| formula | symmetry | system | functional | remark | result |
|---|---|---|---|---|---|
| gaseous SeCl(OEt)⁺ | - | doublet, cation of: chloro(ethoxo)selenium | ωB97X-D3(BJ) | - | Hirshfeld partial charge on selenium 0.66 e; Hirshfeld partial charge on chlorine 0.13 e; Hirshfeld group charge q(OEt) 0.21 e; net Hirshfeld spin population at the Se site 0.63; net Hirshfeld spin population at the Cl site 0.12; integrated Hirshfeld spin density on the ethoxo ligand 0.24 |
| the gas-phase dissociative ionization e⁻ + AlMe2(SiH3) → AlMe2 + SiH3⁺ + 2 e⁻ | - | - | PBE0-D3(BJ)//ωB97X-D3(BJ) | not checked against measurements | reaction threshold energy from thermochemistry at 0 K 11.14 eV |
| an As dangling bond (backed by two Ga) near the interface of Al2O3 on As-terminated GaAs(001) | - | 0.7 Å into the GaAs from interface 1, the upper As-terminated (001) face of GaAs against Al2O3, total charge 0, reaction: among the atoms of As• + H2O, a step that breaks O-H and forms As-H and Al-O | DFT-HSE06 | one path at one site in one model; a more direct path may be much lower; not checked against measurements | transition-state energy, ETS, with the bare neutral dangling bond and H₂O in the gas phase as the energy zero -0.12 eV |
| 2H-molybdenum disulfide | P6₃/mmc | H interstitial, 2H polytype, at the measured lattice, charge 0, Cs symmetry, local vibrational mode: the 3rd highest of 3, a bend or wag of H across its bond to S | DFT-r2SCAN | - | harmonic wavenumber ν̃ 530 cm⁻¹ |
| the reaction Ir(acac)(CO)2* + O* → Ir(CH3C(O)CC(CH3)O)(CO)2* + OH* on Ir(111) precovered with 7.4 O per nm² | - | 1.61 nm² cell, acac: acetylacetonate | harmonic transition-state theory on optB88-vdW//rev-vdW-DF2 | the same calculation in rev-vdW-DF2 missed its lab check on clean surfaces' barriers; may be too fast, as any rise to the separated fragments isn't counted | log10 k_fwd (s⁻¹ per site, unit coverages) at 200 °C -5.6; log10 k_fwd (s⁻¹ per site, unit coverages) at 300 °C -2.6; log10 k_fwd (s⁻¹ per site, unit coverages) at 400 °C -0.5 |
| an interstitial N2 molecule in amorphous In-Zn oxide (In:Zn = 2:1) | - | at a site beside a void where it rests at charge 0 as an N2 molecule, with N bonded to no metal, and N bonded to no metal, Fermi level at the conduction band minimum, against N2 gas | DD-PBE0 | a learned potential made the glass; not checked against measurements; without dispersion; one site in one model; includes a lasting rearrangement of the glass | ΔEf (charge 0) 1.85 eV |
| TS2 (aqueous Si–O cleavage by OH⁻, Si(OH)₃-OSiH₃ cluster model of SiO₂) | - | 3 further explicit waters, etchant at 1 mol/L, associative path; at this point: Si-O breaks | B3LYP-D4/C-PCM | - | Si-O bond distance (bond to the leaving group) 2.270 angstrom; imaginary-mode frequency νi (magnitude) 200 cm⁻¹ |
| the reaction Si2* → 2 Si* on Al/Rh-terminated RhAl(110) | - | - | harmonic transition-state theory on optB88-vdW//rev-vdW-DF2 | the same calculation in rev-vdW-DF2 missed its lab check on barriers; an adsorbate's atoms are at most weakly bonded to each other | base-10 logarithm of the forward reaction rate constant in s⁻¹ at 200 °C 12.2; base-10 logarithm of the forward reaction rate constant in s⁻¹ at 300 °C 12.3; base-10 logarithm of the forward reaction rate constant in s⁻¹ at 400 °C 12.4 |
| saddle point for the gas-phase Pt(CH₂CHCH₂)₂ + Si₂H₆ → Pt(CH₂CHCH₂)(SiH₃) + SiH₃CH₂CHCH₂ silylation reaction | - | singlet PES, step 1/2 | ωB97X-D3(BJ) | - | absolute frequency of the imaginary mode 194 cm⁻¹; internuclear distance R(Pt–Si) of the additional bond between the two reactant fragments 2.69 angstrom; Mayer bond order (MBO) of the additional Pt–Si bond linking the reactants 0.30; total Hirshfeld charge of the reactant 1 fragment 0.25 e |
| a-InGaZnO₄ (cooling rate 270 K/ps) | - | Ga atom (bonded to 4 O; to 5 O without the defect; 2.36 Å from the defect) at an O vacancy holding two H (charge 0; as two H on metals; the missing O was bonded to 2 In and 2 Ga; nearest metals Ga at 1.8 Å, In at 2.1 Å, Ga at 2.4 Å, In at 2.5 Å and In at 3.6 Å) | HSE06 on r2SCAN geometries | such values missed their lab check; a learned potential made the glass | ⁷¹Ga QCC (C_Q) -15.7 MHz |
| silicon nitride Si-N scission by HF₂⁻ with NH₄⁺ (aqueous, cluster model Si(OH)₃-N(SiH₃)₂) | - | with 3 extra water molecules treated explicitly, 1 mol L⁻¹ preassembled etchant, via an associative pathway | r2SCAN-D4/SMD//B3LYP-D4 | this method missed its lab check; the change with temperature is unreliable; ωB97M-V's Si-N barriers are far below those from measured etch rates | log10(k_Eyring/s⁻¹) per bond at 80 °C with 1 mol/L pre-associated etchant 1.7 |
| SiH₃(NiPr₂)/cubic TaN(100) adsorption system (bare surface, distorted) | - | adsorbed without dissociation, 0.65/nm² | vdW-DF2 | the thin slab distorts; the surface is metastable, as it has a lower form; at best metastable, as a reacted form is lower in r2SCAN+rVV10 | d_min(Si_ads-N_surf) 1.78 angstrom |
| H-terminated Si(001)-(2×1) stepped surface whose SB step edges are not rebonded | - | reaction BCl3(g) + H* → BCl2* + HCl(g) (exchange with a surface group; the two bonds swap partners) at a surface Si atom at a step's edge, periodic surface cell, 4.73 nm² | transition-state theory on rev-vdW-DF2//r2SCAN+rVV10 | not checked against measurements | log10 of the surface reaction rate constant in s⁻¹, starting from the adsorbed state, at 800 °C 3.5 |
| slab model of the tetragonal Hf₀.₅Zr₀.₅O₂ (001) surface (P42/nmc, free-standing, 6 cation layers) | - | indexing cell: 3.6 × 3.6 × 5.2 Å, cation order: alternating Hf/Zr planes, HCl coverage: 2 per 26 Å² cell on each face | one-shot HSE06 on r2SCAN+rVV10 orbitals and geometries | not checked against measurements; sensitive to the arrangement of H; the k-mesh can miss a band edge | two-surface average ionization energy (IE) 8.76 eV; mean electron affinity of the two faces 3.78 eV; calculated bandgap energy (counting any surface states) 4.98 eV |
| ZrO₂ in the tetragonal P42/nmc structure with B replacing 6.25% of the cations, charge-balanced by vacancies on 1.56% of the O sites | - | no applied stress, one SQS realization with cell contents Zr₃₀B₂O₆₃ | DFT (LDA) | not checked against measurements; the tetragonal cell is distorted, and is tetragonal only on average | ε∞ (mean) 5.37 |
| bare Cu₂O(111) surface | - | reaction Cu* + Hhfac(g) → Cu vacancy holding 1 H + Cu(hfac)(g) at a top Cu atom (originally bonded to 1 O), 1.24 nm^2 surface supercell | rev-vdW-DF2//r2SCAN+rVV10 | r2SCAN+rVV10 missed its lab check on which materials etch; its electronic state is in doubt | overall reaction energy per atom removed 1.33 eV |
| amorphous Al₂O₃ surface with OH at an areal density of 7.2 nm⁻² | - | surface O atom (bonded to H and 2 Al; donating an H bond to O; 2.5 Å below the adsorbate-free surface's top heavy atom) beside intact adsorbed GaMe3, surface coverage 0.90 nm⁻² | PBEsol ΔSCF on r2SCAN+rVV10 geometries | its lab check passed, but had no case like this; one small patch, and a learned potential made the glass; the surface is metastable, as it has a lower form; a bond of the surface opens | O 1s core ionization energy (relative to the vacuum level of the surface with no adsorbate, calibrated using one experimental peak) 537.83 eV; ΔBE(O 1s) vs. the substrate peak 1.79 eV |
| bare TiN(100) | - | tetrakis(dimethylamido)zirconium adsorbed on a full inhibitor layer of aniline (bound by aniline → C6H6N* + ½ H2; 4.5 per nm²), 1.78 nm² cell | transition-state theory on optB88-vdW//r2SCAN+rVV10 | not checked against measurements; its electronic state is in doubt; with estimated vibrations | log10[k_des,mol (s⁻¹)] at 150 °C 10.0; log10[k_des,mol (s⁻¹)] at 250 °C 11.7; log10[k_des,mol (s⁻¹)] at 350 °C 12.9 |
| aqueous half-reaction [MoO4]²⁻ + 2 H2O + H⁺ + e⁻ ⇌ [MoO(OH)5]²⁻ | - | - | PBE0-D3(BJ)/SMD//B3LYP-D4 with 12 explicit outer waters | the method's mean absolute error on like measurements is 0.19 V | E°_red (vs. SHE) -0.83 V |
| bare (001) face of TiSi₂ in the C54 structure (Strukturbericht notation) | - | reaction C5H13O2Si* → C3H7* + C2H6O2Si* at a full inhibitor layer of trimethoxy(propyl)silane (bound by Si(nPr)(OMe)3 → SiC5H13O2* + CH3O*; 1.3 per nm²), simulation cell cross-section 1.57 nm² | RPBE//r2SCAN+rVV10 | r2SCAN+rVV10 missed its lab check on layers' densities and losses; other bonds change too; the products may lie far above their lowest places; the slab has a lower form | reaction energy excluding product desorption 0.65 eV |
| baddeleyite (zirconia) | - | Ru substituting for Zr, spin state with total moment 3 μB for defect charge +1 and 2 μB for defect charge 0 | DFT-r2SCAN | such values missed their lab check | relaxation energy in charge state +1, from the equilibrium geometry of charge state 0 0.69 eV; Huang–Rhys factor for lattice relaxation after the charge-state change 0 → +1, evaluated in charge state +1 13; 1D effective phonon energy ħΩ, charge +1, +1/0 CCD 44 meV; relaxation energy in charge state 0, from the equilibrium geometry of charge state +1 0.74 eV; Huang–Rhys factor for lattice relaxation after the charge-state change +1 → 0, evaluated in charge state 0 14; 1D effective phonon energy ħΩ, charge 0, +1/0 CCD 45 meV |
| initially bare CoSi2(111), ending in a Si-Co-Si trilayer, after adsorbing 12.8 H per nm² | - | removal of one surface atom as SiH4(g), 1.10 nm^2 surface supercell | r2SCAN+rVV10 | not checked against measurements; an upper bound | lowest removal energy found among the sites, with any ligands supplied by the surface 2.89 eV |
| elementary step Si₂H₆* → SiH₃SiH₂* + H* on (CH₃)₃CN-covered Mo(110) with 2.9 preadsorbed (CH₃)₃CN per nm² | - | cell cross-section 1.75 nm^2 | RPBE//rev-vdW-DF2 | it may split as it lands; the saddle is mainly another motion than the bond's breaking; the reactant is unbound in this method, so this means little | activation barrier relative to the adsorbed reactant 0.74 eV |
| interstitial hydrogen in amorphous indium gallium zinc oxide (In:Ga:Zn = 3:2:1) | - | 174-atom supercell, sample 3 | HSE06 (relaxed in HSE06) + transition-state theory with r2SCAN prefactors | a learned potential made the glass; the activation energy is too high, to judge by measurements | common logarithm of the defect's diffusion coefficient in cm² s⁻¹, charge state +1, 100 °C -20.2; common logarithm of the defect's diffusion coefficient in cm² s⁻¹, charge state +1, 200 °C -15.9; common logarithm of the defect's diffusion coefficient in cm² s⁻¹, charge state +1, 300 °C -13.1; common logarithm of the defect's diffusion coefficient in cm² s⁻¹, charge state +1, 400 °C -11.1 |
| acidic Si–O hydrolysis (cluster: SiF₃-OSiF₃, model for: SiO₂, etchant: aq. H₃O⁺) | - | 1 M etchant, 3 more waters treated explicitly, associative channel | ωB97M-V/SMD//B3LYP-D4 | this method missed its lab check; the vibrations don't confirm a saddle; probably too high, as the hydronium must stay beside the bond | activation free energy ΔG‡ from the isolated reactants to TS1 at 25 °C (H transfer with formation of the Si-O bond) 54.3 kJ mol⁻¹ |
| clean Ru(10-10) | - | (dimethylamino)trimethylsilane adsorbed, 0.92 nm² supercell, gas pressure 10 Pa | transition-state theory on rev-vdW-DF2//r2SCAN+rVV10 | this method missed its lab check on desorption; its electronic state is in doubt; r2SCAN+rVV10's magnetism here may be an artefact | log10 of the equilibrium fractional coverage by the intact molecule at 250 °C, ignoring reactions -0.2 |
| a-HfO₂ slab with 6.7 surface OH per nm² | - | dichlorobis(cyclopentadienyl)hafnium adsorbed on a full inhibitor layer of aniline (bound by aniline + OH* → C6H6N* + H2O; 4.2 per nm²), less one molecule per cell,, simulation cell cross-section 1.19 nm² | r2SCAN+rVV10 | not checked against measurements; one patch of a glass that a learned potential made | molecular adsorption energy, E(surface + molecule) − E(surface) − E(molecule) -0.91 eV |
| a-SiO₂ slab with 4.1 surface OH per nm² | - | reaction O-H* + MoCl5 → O-MoCl4* + HCl at a full inhibitor layer of butylphosphonic acid (bound by BuPO3H2 + OH* → PC4H10O3* + H2O; 3.4 per nm²), less one molecule per cell,, 1.45 nm² supercell, gas pressure 10 Pa | transition-state theory on optB88-vdW//r2SCAN+rVV10 | not checked against measurements; from a constrained structure, not a true saddle; one patch of a glass that a learned potential made; the separated products may be too high; the slab has a lower form; with estimated vibrations | base-10 logarithm of the per-site net rate in s⁻¹ at 250 °C, assuming no competing reactions -5.6; base-10 logarithm of the per-site net rate in s⁻¹ at 400 °C, assuming no competing reactions -1.7; base-10 logarithm of the per-site net rate in s⁻¹ at 550 °C, assuming no competing reactions -1.2 |
| non-crystalline In–Ga–Zn oxide with [In]:[Ga]:[Zn] = 3:1:2 | - | O atom (of a hydroxyl; neighbours Zn at 2.08 Å (which has 5 O), In at 2.27 Å (6 O), In at 2.31 Å (4 O); H at 0.976 Å; 0.98 Å from the defect) at interstitial H (charge -1; as a hydroxyl; nearest metals Zn at 2.3 Å, In at 2.4 Å, In at 2.7 Å, In at 2.8 Å and In at 3.0 Å) | r2SCAN ΔSCF | a learned potential made the glass; metals trap two of the electrons, and in HSE06 such forms are almost never as stable as charge +1; includes a lasting rearrangement of the glass; without the cell's charged background, about 0.2 eV higher per unit of positive charge | O 1s chemical shift in binding energy, referenced to the average of all O sites in the defect-free film 1.79 eV |
| antiparallel bilayer of SnS2 on ZrS2 in AbC CbA stacking | - | stacking sequence read from the bottom up, capital letters denote anions, lattice-matched by strain | r2SCAN+rVV10 | not checked against measurements | energy measured from that of the AbC AcB stacking sequence 73.43 meV per unit cell; vdW gap d_vdW (atomic plane to atomic plane) 3.645 angstrom; potential step (top vacuum minus bottom vacuum) 85.2 mV |
| reaction of Si(NHSiH₃)F₂-NHSiH₃ (SiN cluster model) with liquid water to break the Si-N bond | - | microsolvated by 3 additional waters, in pure water, associative channel | ωB97M-V/C-PCM//B3LYP-D4 | this method missed its lab check; ωB97M-V's Si-N barriers are far below those from measured etch rates | maximum Gibbs energy rise from the reactants or any minimum to a later transition state at 25 °C 44.0 kJ mol⁻¹; log10(k_Eyring/s⁻¹) per bond at 25 °C in pure water 5.1 |
| the gas-phase dissociative ionization e⁻ + IrCl2(NH2) → IrCl(NH2) + Cl⁺ + 2 e⁻ | - | - | CCSD(T)//ωB97X-D3(BJ) | not checked against measurements; includes a large, rough spin-orbit shift; a ground state's spin is unsure; spin-contaminated | reaction threshold energy from thermochemistry at 0 K 16.03 eV |